Simulation summary

* CoSi2 [Fm-3m], randomly placed Cl atoms on Co sites, 2.9 per 100 lattice sites, or 9% of the Co sites: GGA-PBEsol (remark: many defects may have changed form on relaxing) typical nearest-neighbor distance d(Cl–Cl) 4.76 angstrom, typical shortest Cl–Co distance for each Cl atom 3.45 angstrom, typical shortest Cl–Si distance for each Cl atom 2.34 angstrom, typical nearest-neighbor distance d(Co–Co) 3.74 angstrom, typical shortest Co–Si distance for each Co atom 2.23 angstrom, typical nearest-neighbor distance d(Si–Si) 2.55 angstrom